dissociation of adsorbed NiI into adsorbed Ni and I on Al-terminated Ni2Al3(10-11) by rev-vdW-DF2 → transition-state Ni–I bond length for the bond being broken 4.10 Å, ν‡ (magnitude of the imaginary frequency, fixed slab) 15 cm^-1, Bader charge on the adsorbate in the transition state (net) -2.49 e, ΔE_ZPE‡ for the forward reaction -0.01 eV